At the CAM-B3LYP level, Bi2InSbSe6 [Pm] shows a volume of 32.0 Å³ per atom.
At the GGA-PBEsol level, hexagonal CaZn2O3 [P63mc] (remark: without LO-TO splitting) shows a highest zone-center phonon frequency of 601 cm⁻¹.
According to HSE, cubic Nb6PtGa [Pm-3] (at the lattice parameters of Mo6PtGa) has a theoretical band gap of 0.00 eV.
According to r²SCAN, rhombohedral KSnSb [R3m] has a density of 4.184 g/cm³, a mean distance to the nearest neighbour of 3.145 Å, a lattice constant a of 4.392 Å, a lattice constant c of 19.92 Å and a mean distance from the K site to its 14 nearest neighbours of 4.017 Å.